DFT results

* Ga4TeSe2S (P3m1), -1% uniaxial strain along [11-20]: PBE+D3(BJ) (remark: doubtful: the gap is so narrow that the bands may be inverted) electron effective mass 0.12 m_e